Computed values

Mg₃H₂Cl₄(100) slab in I4/mmm, tetragonal, 10.9 Å thick layer by PBE+D3 -> ionization energy 7.6 eV
AlGaB₂N₄(010) slab in Cm, monoclinic, 4.2 Å thick layer by PBE0@PBE -> ionization energy 6.7 eV
TiSiO₄(100) slab in Cmmm, orthorhombic, 12.6 Å thick layer by PBE -> ionization energy 7.6 eV
vacancy-ordered double perovskite SnCs₂Cl₆(110) slab in Fm-3m, cubic, 7.3 Å thick layer by r²SCAN -> ionization energy 7.5 eV
AlGaAsSb(11-20) slab in P3m1, trigonal, 8.5 Å thick layer by HSE06 -> ionization energy 5.5 eV
Al₅AsSb₄(11-20) slab in R3m, rhombohedral, 8.6 Å thick layer by PBE -> ionization energy 5.0 eV
In₂TeSe in P3m1, trigonal, atomically thin sheet, thickness of 2 layers by r2SCAN+D3(BJ) -> ionization energy 5.4 eV
Ga₃As₂P(100) slab in I-4m2, tetragonal, 6.0 Å thick layer by PBE -> ionization energy 5.1 eV
SnCdP₂ chalcopyrite(110) slab, 4.2 Å thick layer by PBEsol -> ionization energy 5.5 eV
BiSbS₃ in Cm, monoclinic, atomically thin sheet, thickness of 2 layers by r2SCAN+D3(BJ) (remark: doubtful) -> ionization energy 6.4 eV
AlGa₂NP₂(010) slab in Cm, monoclinic, 5.5 Å thick layer by PBE -> ionization energy 5.4 eV
β-GeTe(100) slab, 6.0 Å thick layer by PBEsol -> ionization energy 4.0 eV
Mg2SiO4 in Pbam, (010) surface, 13.2 Å film by PBEsol -> ionization energy 5.9 eV
β-Si₃N₄(0001) slab, 5.9 Å thick layer by PW91 -> ionization energy 6.2 eV
Na₂ClBr(11-20) slab in R-3m, rhombohedral, 10.4 Å thick layer by PBE -> ionization energy 6.0 eV
TlMo₃Te₃(0001) slab in P6₃/m, hexagonal, 9.2 Å thick layer by HSEsol -> ionization energy 4.9 eV
MoSeTe in P-3m1, trigonal, atomically thin sheet, thickness of 2 layers by RPBE -> ionization energy 5.3 eV
CaSrPBr(110) slab in P4/mmm, tetragonal, 6.1 Å thick layer by PBEsol -> ionization energy 3.6 eV
Sb₄SeTe₅, neutral antisite selenium on the tellurium sublattice (Se_Te) (site 2 of 3) in a sheet, 20-site supercell by HSE06@PBE (remark: doubtful) -> ionization energy 5.3 eV
As₄P₃I₃, atomically thin sheet by HSE06@PBE (remark: doubtful) -> ionization energy 5.6 eV
BiSnSbTe₄ in R3m, rhombohedral, atomically thin sheet, thickness of 2 layers by PBE0 (remark: doubtful) -> ionization energy 5.5 eV
Sc2Sb2S3Te3 in Cm, sheet, 2 layers by PBE+D3(BJ) (remark: doubtful) -> ionization energy 4.8 eV
Ga₂NAs(11-20) slab in P3m1, trigonal, 3.6 Å thick layer by RPBE -> ionization energy 5.2 eV
B3Al2As5 in C2, (100) surface, 12.4 Å film by r²SCAN -> ionization energy 4.8 eV